DFT results

With GLLB-SC, we obtain for InGaSSe (P3m1) (+3% biaxial strain in the (0001) plane, other dimensions held) an average electron effective mass of 0.14 m0. With PET-OMAD-S+D3(BJ) (machine-learned potential), we obtain for Mg<sub>3</sub>SeTe<sub>2</sub> (No. 156) a compression modulus of 40 GPa. With PET-OMat-S (machine-learned potential), we obtain for NaFeO2 (C2/m) (+2% uniaxial strain along [001], other dimensions held) (remark: doubtful) a strain energy per atom of 2.322 meV per atom and a uniaxial stress (tension positive) of 3.311 GPa. With DFT (LDA), we obtain for BiSbTe<sub>3</sub> (No. 160) (remark: doubtful: the gap is so narrow that the bands may be crossed or inverted) a calculated minimum direct band gap of 0.047 eV. With DFT-PBEsol, we obtain for Ga<sub>3</sub>ScO<sub>6</sub> (No. 8) (-3.6% (001) biaxial strain, out-of-plane dimension fixed) an average nearest-neighbor distance ⟨d<sub>NN</sub>⟩ of 1.850 Å, a minimum distance from Ga to its nearest neighbors of 1.816 Å and a maximum first-shell bond length around gallium of 2.024 Å. Calculations on InAl<sub>2</sub>NAs<sub>2</sub> (No. 119) with DFT-PBE yield a unit-cell parameter a of 3.862 Å, a lattice constant c of 15.81 Å, a crystallographic density D<sub>x</sub> of 4.687 g/cm³ and an average nearest-neighbor distance ⟨d<sub>NN</sub>⟩ of 2.277 Å. Calculations on Cs<sub>2</sub>SiCl<sub>2</sub>F<sub>4</sub> (No. 139) (under biaxial strain of -0.5% in the (110) plane) with vdW-DF-C09 yield an atomic volume of 20.2 Å³/atom. Measurements on SnO2 (P42/mnm) find a density of 7 g/cm³ (288 to 298 K). With DFT-PBE, we obtain for tin dioxide (SnO<sub>2</sub>) (No. 180) a unit-cell parameter a of 6.035 Å, a lattice constant c of 6.645 Å, a crystallographic density D<sub>x</sub> of 3.583 g/cm³ and an average nearest-neighbor distance ⟨d<sub>NN</sub>⟩ of 1.951 Å.